Simulation summary

[DFT-PBE] HfNbFe4 (F-43m, no. 216): volume = 13.6 Å³ per atom
[rev-vdW-DF2] MnSTe (P-6m2, no. 187): volume = 19.3 Å³ per atom
[PBE+U] In4V2O7 (P-3m1, no. 164): volume = 18.5 Å³ per atom
[DFT-PBEsol] GeSi2O6 (C222), -1.6% biaxial strain in the (001) plane: volume = 14.4 Å³ per atom